Computed values

* B2PAs (I-42d), -1.5% uniaxial strain along [110]: DFT (r2SCAN) frequency of the lowest Γ-point optical mode (negative values denote imaginary frequencies) 224.3 cm^-1, mean electronic dielectric constant ε∞ 9.112, isotropically averaged refractive index n(λ → ∞) 3.019
* Na2InGaS4 (I-4): DFT (PBEsol) frequency of the lowest Γ-point optical mode (negative values denote imaginary frequencies) 81.70 cm^-1, mean electronic dielectric constant ε∞ 4.676, isotropically averaged refractive index n(λ → ∞) 2.163, optical anisotropy Δn (ne − no) 0.012
* trigonal Nb2Ru (P-3m1, trigonal): hybrid DFT (HSE06) frequency of the lowest Γ-point optical mode (negative values denote imaginary frequencies) 184.6 cm^-1
* B19 WIr (Pmma), +1.6% biaxial strain in the (001) plane: hybrid DFT (HSE06) frequency of the lowest Γ-point optical mode (negative values denote imaginary frequencies) 36.83 cm^-1
* tetragonal HfZr2Pd (P4/mmm, tetragonal): DFT (r2SCAN) frequency of the lowest Γ-point optical mode (negative values denote imaginary frequencies) 90.57 cm^-1
* HgAlPSe (R3m): DFT (r2SCAN) frequency of the lowest Γ-point optical mode (negative values denote imaginary frequencies) 43.09 cm^-1, direction-averaged lattice contribution to the thermal conductivity at 300 K 3.364 W/m-K, lattice thermal conductivity perpendicular to the c axis at 300 K 3.964 W/m-K
* monoclinic CsRbLi4Br6 (C2/m, monoclinic): DFT (PBEsol) frequency of the lowest Γ-point optical mode (negative values denote imaginary frequencies) 29.07 cm^-1, mean electronic dielectric constant ε∞ 3.069, isotropically averaged refractive index n(λ → ∞) 1.752
* orthorhombic Hf2Mo (Cmcm, orthorhombic): hybrid DFT (HSE06) frequency of the lowest Γ-point optical mode (negative values denote imaginary frequencies) 77.06 cm^-1